First-principles data

DFT-LDA gives brookite (O<sub>2</sub>Ti) (+5.4% shear strain between [010] and [001]) an elastic strain energy of 9.483 meV per atom and a shearing stress (τ) of 5.343 GPa.
hybrid DFT (HSE06) predicts that Al<sub>3</sub>As<sub>5</sub>Ga<sub>3</sub>P (P3m1) (on the lattice of In3Al3PAs5) has a calculated min. direct gap of 1.316 eV.
MACE-MPA-0 (machine-learned potential) gives TiSn2SiO8 (Cmm2) a formation energy per atom of -2.34 eV per atom.
DFT (PBEsol) predicts that AlInN<sub>4</sub>Sc<sub>2</sub> (R-3m) has a direction-averaged hole mass m<sub>h</sub> (harmonic mean) of 0.639 m₀, a modulus of rigidity (Hill average) of 123.7 GPa, an E<sub>VRH</sub> of 310.8 GPa, an elastic stiffness constant C<sub>11</sub> of 407.4 GPa and an elastic stiffness constant C<sub>12</sub> of 134.3 GPa.